Computed values

[transition-state theory on r2SCAN+rVV10 (no better than guessing on published processes)] clean Co(0001) vs. methylated amorphous SiO2 as a proxy for SiOCH, with Si-CH3 and OH densities of 2.8 and 1.4 nm⁻², initial uptake of bis(ethylcyclopentadienyl)ruthenium after the inhibitor bis(dimethylamino)dimethylsilane (100 Pa; a layer with a one-molecule gap in each cell wherever it stays, which leaves Co(0001) and SiOCH with none), precursor supplied at 10 Pa (remark: this method missed its lab check on sticking probabilities; first steps on ideal surfaces, not a film's selectivity; one patch of a glass that a learned potential made; the limits are for a further step that takes 1 s or no time; the slab may have a lower form; this approach missed its lab check on selectivity; uptake on Co(0001) may be too high; uptake on SiOCH may be too high): log10 uptake-rate ratio, Co(0001) over SiOCH, at 150 °C (lower bound) = 18.8, orders of magnitude by which uptake on Co(0001) is faster than on SiOCH at 150 °C, upper limit = 22.8